Simulation summary

With r2SCAN, from the Fermi surface, we obtain for WP [P-6m2, no. 187] a mean intraband plasma frequency of 6.00 eV.